Calculated properties

ordered Ge0.125Si0.875 in P-43m, cubic, uniaxial strain ε = +2% along [111] / Tersoff (force field) / strain energy per atom: 4.168 meV atom⁻¹ / uniaxial tensile stress (negative in compression): 3.281 GPa
Hf2SnGeO8 in Immm, orthorhombic, +1% biaxial strain parallel to (100) / revTPSS / strain energy per atom: 1.819 meV atom⁻¹ / mean in-plane stress (negative in compression): 3.443 GPa
InGa3As4 in P-43m, -2.4% biaxial strain in the (001) plane / r²SCAN (remark: doubtful: it includes the strain energy of another functional's geometry) / strain energy per atom: 11.49 meV atom⁻¹
ZnP2O6 in C2/c, +4.5% shear strain between [001] and [010] / GGA-PBE / strain energy per atom: 3.500 meV atom⁻¹ / shear stress: 2.071 GPa